Computed values

formula  symmetry  theory  remark  highest zone-center phonon [cm-1]
Na₂CaBe₂F₈  R3̄m, #166  PET-MAD-S 1.6 (machine-learned potential)  without LO-TO splitting  860
Sc3Pd2Al4  P-6  PET-OMAD-S (machine-learned potential)  without LO-TO splitting  323